| Crystal | Space group | Functional | Result |
|---|---|---|---|
| MnFe3Pt2Pd2 | Pmmm | AM05 | net spin moment 1.66 Bohr magnetons per atom |
| Mo3 Ti1 | Pm-3n, no. 223 | DFT-r2SCAN | computed bandgap 0.00 eV |